First-principles data

formula; symmetry; case; method; result
Zr₃Ga₂; No. 127; ε_biax = +0.75% in the (001) plane; PET-OMAD-S (machine-learned potential); "energy relative to the unstrained cell 1.167 meV/atom; mean in-plane stress, positive in tension 1.241 GPa"
GaAl3As4; Cm; +1.5% shear strain between [001] and [010]; GFN1-xTB (tight binding); "energy relative to the unstrained cell 0.439 meV/atom; shear stress 0.421 GPa"
RbFeF₄ (rubidium iron tetrafluoride); No. 123; ε_biax = +2% in the (001) plane; PBEsol; "energy relative to the unstrained cell 5.538 meV/atom; mean in-plane stress, positive in tension 2.625 GPa"
TiWO5; Pmn21; +1% biaxial strain in the (001) plane, other dimensions held; PET-OMAD-S (machine-learned potential); "energy relative to the unstrained cell 2.722 meV/atom; mean in-plane stress, positive in tension 3.215 GPa"